GGA-PBE predicts that cubic lead hafnate has a formation energy of -2.47 eV/atom.